crystal & space group & case & method & remark & result & experimental value \\
\hline
zinc-blende GaSb & F-43m & +0.75% isotropic strain within the (110) plane & PBEsol & - & density 5.521 g/cm^3; mean nearest-neighbour distance 2.651 angstrom; minimum distance from Sb to its nearest neighbors 2.651 angstrom; maximum distance from Sb to its first-shell neighbors 2.658 angstrom; ε_zz (z normal to the (110) plane) -0.444 % & unstrained GaSb (cubic, F-43m): density = 5.61 g/cm³ \\
Al2GaN3 & I4/mmm & uniaxial [100] strain of +3% & PBEsol & doubtful & hole conductivity effective mass (directional harmonic mean) 0.557 m_e & - \\